Calculated properties

Formula & Symmetry & System & Method & Density of states within about 0.4 eV of the Fermi energy [states/eV per atom] \\
\hline
ZrTiFe$_{2}$Ir$_{2}$Ga$_{2}$ & P-4m2 & P-4m2-ordered, unlike-pair fraction 100% & GGA-PBEsol & 0.359 \\
SbTeSe$_{4}$ & C2/c & - & HSE06+D3(BJ) & 0.313 \\